Simulation summary

| crystal | space group | case | theory | result |
|---|---|---|---|---|
| HfFeIrIn | F-43m | -1.2% biaxial strain in the (110) plane | DFT-r2SCAN | electronic density of states near the Fermi level (within about 0.2 eV) 0.154 states/eV per atom; mean Fermi speed 2.116 10⁵ m/s; strain energy 5.853 meV per atom; avg. in-plane stress (+ = tension) -5.008 GPa |
| Sn2Rh3Y | P6mm, #183 | - | DFT-PBEsol | electronic density of states near the Fermi level (within about 0.2 eV) 0.264 states/eV per atom; VRH shear modulus G 71.76 GPa; Young's modulus E in the Hill approximation 183.0 GPa; single-crystal elastic constant C11 232.6 GPa; single-crystal elastic constant C12 78.99 GPa; single-crystal elastic constant C13 84.07 GPa |
| ordered Nb0.5Ta0.5SiC2 | P3m1, #156 | - | DFT-HSE06 | electronic density of states near the Fermi level (within about 0.2 eV) 0.269 states/eV per atom |
| Sc6O | P-31m, #162 | -4.5% uniaxial strain along [0001], other dimensions held | DFT-HSE06 | electronic density of states near the Fermi level (within about 0.2 eV) 1.029 states/eV per atom; strain energy 19.96 meV per atom; uniaxial stress σ (positive in tension) -6.767 GPa |